Simulation summary

formula; space group; system; functional; result
AgAu2GeTe4; I-42m; -; r²SCAN+rVV10; "zz component of the Au electric-field-gradient tensor in its principal axis system -1.78 ×10²¹ V/m²; EFG asymmetry parameter η at the Au site 0.00; magnitude of the Au quadrupole coupling constant 23.6 MHz; max. NQR freq. (Au) 11.8 MHz"
RaOsF6; R-3m; 189Os Mössbauer spectrum; r2SCAN; "nuclear quadrupole coupling constant of osmium -36.39 mm/s; zz component of the Os electric-field-gradient tensor in its principal axis system -51.1 ×10²¹ V/m²; EFG asymmetry parameter η at the Os site 0.00"